Calculated properties

Compound, Symmetry, Case, Functional, Remark, Result
tetragonal TiMoC, "I4_1md, no. 109", "(110) surface plane, d_slab = 7.5 Å", DFT (LDA), doubtful: it includes the strain energy of another functional's geometry, surface energy σ 3.16 J/m²
trigonal MgPb3Sn2Se6, "P3m1, no. 156", "Pb_Se^0 defect (site 6 of 6), 36-atom supercell", DFT (LDA), -, computed energy separation between the highest filled and lowest empty states 0.000 eV
orthorhombic Y2GaSi2, "Immm, no. 71", "(100) surface plane, d_slab = 4.0 Å", DFT-PBEsol, -, vacuum work function 3.50 eV
zinc blende beryllium polonide, "F-43m, no. 216", "Po_Be^0 defect, 32-atom supercell", LAK, -, computed largest eigenvalue gap in the neighborhood of the Fermi level 1.191 eV; computed energy separation between the highest filled and lowest empty states 0.000 eV
Gd2Te3, Pnma, "(100) surface, 11.9 Å film", hybrid DFT (HSE06), -, computed Eg 0.98 eV
tetragonal Sc2SbTe, "P4/mmm, no. 123", -, hybrid DFT (HSE06), doubtful: it includes the strain energy of another functional's geometry, formation enthalpy -1.23 eV per atom
ThTa2O7, P-1, "neutral Th vacancy, 40-atom cell, from the pure elements", MACE-MPA-0 (machine-learned potential), -, ΔEf 14.60 eV
rhombohedral Ga4Al2PAs5, "R3, no. 146", -, PET-OMat-S (machine-learned potential), -, G_VRH 40.34 GPa; Young's modulus (Voigt–Reuss–Hill average) 99.75 GPa; elastic modulus C11 121.4 GPa; elastic modulus C12 40.91 GPa; elastic modulus C13 25.73 GPa; elastic modulus C33 140.3 GPa
Ti2C, P-62m, -, DFT (r2SCAN), -, D_calc 5.147 g cm⁻³; ⟨dNN⟩ 2.328 Å; cell parameter a 6.111 Å; unit-cell edge length c 3.225 Å; average distance between C and its 9 nearest neighbours 2.381 Å
rhombohedral Ni3Ge2, "R-3m, no. 166", "(0001) surface plane, d_slab = 12.2 Å", HISS, doubtful: it includes the strain energy of another functional's geometry, surface energy σ 1.56 J/m²
hexagonal YCu2Zn3, "P6/mmm, no. 191", "Pt_Cu defect, on 1 of 12 sublattice sites", DFT-PBEsol, -, DOS near EF (about ±0.4 eV) 0.464 states/eV per atom
monoclinic SrBi2O4, "C2/m, no. 12", "Y_Bi defect (site 2 of 2), on 1 of 8 sublattice sites", HSE06+D3(BJ), -, computed largest eigenvalue gap in the neighborhood of the Fermi level 3.626 eV; computed energy separation between the highest filled and lowest empty states 3.626 eV
monoclinic Sc5GeS5, "C2/m, no. 12", -, DFT (LDA), -, DOS near EF (about ±0.4 eV) 0.231 states/eV per atom
orthorhombic Sc5As2Se2, "Cmce, no. 64", "Lu_Sc defect (next to 4 As and 2 Se), on 1 of 20 sublattice sites", DFT (r2SCAN), -, cell parameter a 13.54 Å; b lattice parameter 7.236 Å; unit-cell edge length c 7.242 Å; mean distance between the dopant and its 6 nearest neighbours 2.775 Å; ΔV/V (per-atom volumes) 0.685 %
orthorhombic Mg7PbGe4, "Imm2, no. 44", mid pair, DFT (r2SCAN), doubtful, DOS near EF (about ±0.4 eV) 0.254 states/eV per atom
tetragonal CoPt2Cu, "I4/mmm, no. 139", -, PET-OMat-S (machine-learned potential), -, formation enthalpy -0.09 eV per atom
orthorhombic Sr4FeSbO8, "Cmmm, no. 65", -, r2SCAN+rVV10, not the ground state, max. atomic spin moment ms 4.032 μ_B
monoclinic MnGeS4, "C2/m, no. 12", "isolated sheet, layer number N = 1", rVV10, -, cleavage energy 0.41 J/m²
orthorhombic CdHg2S3, "Imm2, no. 44", -, DFT-PBEsol, -, atomic volume 25.1 Å³ per atom
tetragonal HfCoSi, "P4/nmm, no. 129", "(100) surface plane, d_slab = 11.1 Å", r2SCAN+rVV10, -, vacuum work function 4.15 eV
rhombohedral MgHfSn2, "R-3m, no. 166", "(10-10) surface plane, d_slab = 5.7 Å", HISS, doubtful: it includes the strain energy of another functional's geometry, surface energy σ 0.91 J/m²
La2Ru3RhGe4, P-4m2, -, HSEsol, -, DOS near EF (about ±0.4 eV) 0.334 states/eV per atom
tetragonal magnesium acetylide, "P4_2/mnm, no. 136", "Se_C defect, on 1 of 32 sublattice sites", DFT-PBEsol, -, computed largest eigenvalue gap in the neighborhood of the Fermi level 1.577 eV; computed energy separation between the highest filled and lowest empty states 0.045 eV
monoclinic Ta6VMo5C2N6, "Cm, no. 8", widely separated impurity pair, DFT (r2SCAN), -, closest separation of the V atom pair 6.524 Å